Simulation summary

Task: estimate the DFT-PBE result for a (100)-oriented surface of monoclinic Ni-Fe compound NiFe [C2/m] (16.4 Å thick).
Answer: mean distance to the nearest neighbour 2.459 Å, distance between the film's outermost nuclei 14.31 Å and shortest distance between two atoms 2.447 Å

Q: What does DFT-PBE give for a (11-20)-oriented surface of rhombohedral ordered GeTe0.5Se0.5 [R3m] (8.1 Å thick) (remark: doubtful: it includes the strain energy of another functional's geometry)?
A: The surface energy is 0.19 J/m².

Q: What does MACE-MPA-0 (machine-learned potential) give for a (100)-oriented surface of monoclinic magnesium zinc oxide MgZn5O6 [C2] (9.7 Å thick)?
A: The surface energy is 0.94 J/m².

Task: estimate the MACE-MPA-0 (machine-learned potential) result for the point defect N_C in rhombohedral ordered Hf0.5Zr0.5C [R-3m] (substituted fraction x = 1/14).
Answer: substitution energy -2.06 eV

Q: What does DFT-PBE give for a (10-10)-oriented surface of NiAs-type BiNi (7.1 Å thick)?
A: The density of states within about 0.2 eV of the Fermi level is 0.924 states/eV per atom.

Q: What does RPBE give for triclinic SnGeSi22 [P1]?
A: The electron effective mass is 0.29 electron masses.

Task: estimate the r2SCAN+D4 result for a neutral C-on-Si antisite in SiC [I-4m2] (under +1% of biaxial strain in the (001) plane, 32-atom cell, Si-rich) (remark: doubtful: it includes the strain energy of another functional's geometry).
Answer: formation energy 4.98 eV

Task: estimate the MACE-MPA-0 (machine-learned potential) result for the (10-11) surface of Y2TeO6 [R-3] (19.5 Å film).
Answer: surface energy 0.76 J/m²

Q: What does DFT-PBE give for trigonal chromium tungsten nitride CrWN2 [P-3m1]?
A: The density of states within about 0.4 eV of the Fermi level is 0.674 states/eV per atom.

Q: What does DFT-PBE give for trigonal Zr-Cu-Au-Sn compound Zr10CuAuSn6 [P-31m]?
A: The density is 8.030 g/cm³, the mean distance to the nearest neighbour is 2.882 Å, the lattice constant a is 8.724 Å, the lattice constant c is 5.915 Å, the mean distance from Cu to its 8 nearest neighbours is 2.809 Å and the mean distance from Au to its 8 nearest neighbours is 2.858 Å.

Task: estimate the DFT-PBEsol result for a (100)-oriented surface of monoclinic ordered Sc0.8Al0.2N [C2/m] (9.0 Å thick).
Answer: calculated band gap 0.00 eV

Task: estimate the DFT-r2SCAN result for Ge substituting for Al in B2 IrAl [Pm-3m] (6.25% Ge).
Answer: lattice constant a 2.998 Å, mean distance from the doped site to its 8 nearest neighbours 2.583 Å and change in volume per atom 0.481 %